Simulation summary

compound  symmetry  case  expt.  theory  remark  result
Fe1 O3 Sc1  R32, No. 155  -  -  MACE-MPA-0 (machine-learned potential)  -  K_0 173 GPa
Al1 Hf1 N3 Ti3  P-3m1, No. 164  +2.4% uniaxial deformation along [0001]  -  DFT-LDA  -  volume 11.6 A^3/atom
ordered Cd0.25Zn0.75O  P3m1, No. 156  -  -  GGA-PBE  -  volume 13.4 A^3/atom
aluminium nitride  P-6m2, No. 187  -  -  DFT-LDA  -  total energy per atom referenced to the wurtzite (B4) structure 782.3 meV per atom
Hf2 O7 Sc1 Y1  C2, No. 5  -  -  MACE-MPA-0+D3(BJ) (machine-learned potential)  -  K_0 99 GPa
ordered Ge0.25Si0.75  Imm2, No. 44  +1% biaxial strain parallel to (010)  -  GGA-PBEsol  -  a 3.913 Å; length of lattice vector b 12.74 Å; c-axis lattice parameter 6.768 Å; ρ 3.088 g/cc; mean distance to the closest neighbouring atom 2.379 Å; shortest Ge–neighbor distance in the first coordination shell 2.404 Å
Au3 Bi2 In3 N2  P4mm, No. 99  -  -  PET-OMat-S (machine-learned potential)  -  volume 22.2 A^3/atom
Fe3 Ga1 O6  R3, No. 146  +1% biaxial strain parallel to (0001)  -  MACE-MPA-0 (machine-learned potential)  -  volume 10.7 A^3/atom
HgTe  F-43m  on the lattice of CdTe  unstrained HgTe (F-43m): bulk modulus = 43.7 GPa (single crystal, 290 K, from measured single-crystal stiffnesses)  GGA-PBE  -  K_0 37 GPa
C1 Hf1 N2 Ti2  P3m1, No. 156  +1.2% biaxial strain parallel to (0001)  -  GGA-PBEsol  -  a 3.119 Å; c-axis lattice parameter 7.431 Å; ρ 8.334 g/cc; mean distance to the closest neighbouring atom 2.165 Å; shortest C–neighbor distance in the first coordination shell 2.169 Å; d_max from C to its first coordination shell 2.227 Å
indium orthovanadate  I4_1/a, No. 88  uniaxial [110] strain of +1.5%, laterally clamped  -  GGA-PBEsol  doubtful  reciprocal of the direction-averaged inverse hole effective mass 1.906 m_0
Al1 Ga1 N1 P1  P3m1, No. 156  -1% biaxial strain parallel to (10-10)  -  PET-OMAD-S (machine-learned potential)  -  strain energy 1.996 meV per atom; mean in-plane stress σ_∥ (positive = tensile) -2.155 GPa